Computed values

r2SCAN gives AlPb2NbO6 [Pmm2] a volume of 12.3 Å³/atom.

PBE+U gives Gd3Pt8Sn3 [Pnnm] a volume of 20.2 Å³/atom.

r2SCAN+rVV10 gives Zn6WO8 [Fm-3m] a volume of 10.7 Å³/atom.

PET-MAD-S 1.6 (machine-learned potential) predicts that MgZnTi2O6 [R3] (+1% biaxial strain in the (0001) plane) has a volume of 10.4 Å³/atom.

PET-OMat-S (machine-learned potential) gives La2Mg3Cd5 [Amm2] a volume of 26.5 Å³/atom.

MACE-MPA-0 (machine-learned potential) predicts that Fe2PtNi [P4mm] (+2% uniaxial strain along [001]) has a volume of 13.0 Å³/atom.

r2SCAN predicts that CaMg2Pb [P4/mmm] has a volume of 27.8 Å³/atom.

MACE-MPA-0+D3(BJ) (machine-learned potential) gives YBiTe3 [R3m] (+0.8% biaxial strain in the (0001) plane) a volume of 33.6 Å³/atom.